Simulation summary

r2SCAN+rVV10 run on orthorhombic LaAsTe(101) with a cubic KCl(100) overlayer finished: ideal work of separation = 0.39 J m-2, shortest film–substrate distance = 2.94 angstrom, interface dipole potential = -0.76 eV
r2SCAN+rVV10 run on Pca21 CoAsS(010) on P4/nmm PbClF(001) finished: ideal work of separation = 0.84 J m-2, shortest film–substrate distance = 2.43 angstrom, interface dipole potential = 0.28 eV
r2SCAN+rVV10 run on rhombohedral CaMgC2O6(10-11) with a rhombohedral ZnPdF6(01-12) overlayer finished: ideal work of separation = 0.68 J m-2, shortest film–substrate distance = 1.96 angstrom, interface dipole potential = 1.59 eV
r2SCAN+rVV10 run on P4/mmm CoPt(100) on I41md NbP(103) finished: ideal work of separation = 3.32 J m-2, shortest film–substrate distance = 2.18 angstrom, Φ(CoPt) − Φ(NbP) = -0.54 eV
r2SCAN+rVV10 run on P-3m1 Ba5Nb4O15(0001) on R-3m LiCoO2(0001) finished: ideal work of separation = 2.06 J m-2, shortest film–substrate distance = 1.94 angstrom, interface dipole potential = -0.58 eV
r2SCAN+rVV10 run on hexagonal MoN(11-20) with a monoclinic MoO2(10-1) overlayer finished: ideal work of separation = 2.47 J m-2, shortest film–substrate distance = 1.88 angstrom, Φ(MoO2) − Φ(MoN) = 0.67 eV
r2SCAN+rVV10 run on cubic GaP(110) with a cubic CuCl(110) overlayer finished: work of separation W_sep = 1.17 J m-2, shortest cross-interface distance d_min = 2.17 angstrom, interface dipole energy = -0.18 eV
r2SCAN+rVV10 run on cubic RuAl(100) with a cubic TiW(100) [bcc (100)] overlayer finished: ideal work of separation = 6.00 J m-2, shortest film–substrate distance = 2.22 angstrom, Φ(TiW) − Φ(RuAl) = -0.55 eV
r2SCAN+rVV10 run on cubic CdS(110) with a rhombohedral MgTiO3(10-14) overlayer finished: ideal work of separation = 0.65 J m-2, shortest film–substrate distance = 2.22 angstrom, interface dipole potential = -0.19 eV
r2SCAN+rVV10 run on P6/mmm TaB2(10-11) on I41/amd TbPO4(100) (remark: this method failed a lab check: work of separation) finished: ideal work of separation = 0.84 J m-2
r2SCAN+rVV10 run on P6/mmm LaGa2(10-12) on P-6m2 NbN(10-10) finished: ideal work of separation = 1.83 J m-2, shortest film–substrate distance = 2.39 angstrom, Φ(LaGa2) − Φ(NbN) = -3.00 eV
r2SCAN+rVV10 run on Os(0001)/Nb-ended aluminium diboride-structured NbB2(0001) interface finished: ideal work of separation = 6.20 J m-2, W_ad (capped at 2γ_metal) = 6.20 J m-2, contact angle = 45 °, interface distance d_int = 2.32 angstrom
r2SCAN+rVV10 run on cubic Bi4Ge3O12(110) with a cubic Ba3SnO(110) overlayer (remark: this method failed a lab check: work of separation) finished: ideal work of separation = 1.98 J m-2
r2SCAN+rVV10 run on TiN(001) on ZrSiO4(101) (zircon structure) (remark: this method failed a lab check: a work of adhesion's change between two substrates) finished: ideal work of separation = 1.24 J m-2, W_ad (capped at 2γ_metal) = 1.24 J m-2, contact angle = 108 °
r2SCAN+rVV10 run on cubic Si(110) with a SiC(110) (F-43m) overlayer finished: ideal work of separation = 3.34 J m-2, shortest film–substrate distance = 1.88 angstrom, interface dipole potential = -0.10 eV
r2SCAN+rVV10 run on Sr(001)/Co2Si-structured Ni2Si(101) interface finished: ideal work of separation = 2.14 J m-2, W_ad (capped at 2γ_metal) = 0.84 J m-2, contact angle = 0 °, interface distance d_int = 1.91 angstrom
r2SCAN+rVV10 run on P21/c Ag2SiS3(10-1) on P-3m1 SnS2(0001) finished: ideal work of separation = 0.24 J m-2, shortest film–substrate distance = 2.54 angstrom, interface dipole potential = 0.29 eV
r2SCAN+rVV10 run on Ag(111) on Pt-ended PtCoO2(0001) (delafossite structure) finished: ideal work of separation = 3.75 J m-2, W_ad (capped at 2γ_metal) = 2.48 J m-2, contact angle = 0 °, interface distance d_int = 2.39 angstrom
r2SCAN+rVV10 run on orthorhombic LaRhO3(100) with a cubic AlP(110) overlayer finished: ideal work of separation = 2.52 J m-2, shortest film–substrate distance = 1.90 angstrom, interface dipole potential = 1.29 eV
r2SCAN+rVV10 run on cubic BP(110) with a tetragonal YSi2(103) overlayer (remark: this method failed a lab check: work of separation) finished: ideal work of separation = 1.60 J m-2
r2SCAN+rVV10 run on tetragonal AlInAs2(100) [zincblende (110)] with a trigonal BaMg2P2(10-11) overlayer finished: ideal work of separation = 0.57 J m-2, shortest film–substrate distance = 2.49 angstrom, interface dipole potential = -1.80 eV
r2SCAN+rVV10 run on F-43m CuI(110) on F-43m InP(110) finished: work of separation W_sep = 1.08 J m-2, shortest cross-interface distance d_min = 2.19 angstrom, interface dipole energy = -0.07 eV
r2SCAN+rVV10 run on Na(110)/wurtzite-structured GaN(11−20) interface (remark: this method failed its lab check) finished: ideal work of separation = 0.92 J m-2, W_ad (capped at 2γ_metal) = 0.53 J m-2, contact angle = 0 °
r2SCAN+rVV10 run on cubic GaN(110) with a cubic RhSi(110) overlayer (remark: this method failed a lab check: work of separation) finished: ideal work of separation = 2.71 J m-2